DFT results

GeSi4 (I-4m2) (at 1 GPa) was studied in GW (G₀W₀@r²SCAN), where its computed energy gap equals 1.13 eV. Experimentally, Si0.8Ge0.2 (alloy, amorphous) has an optical gap of 1.62 eV (film, hydrogenated (a-Si1-xGex:H), glow discharge).

KRbTlI3 (C2/c) was studied in DFT (LDA) (remark: doubtful), where its average electron effective mass equals 0.36 m_0.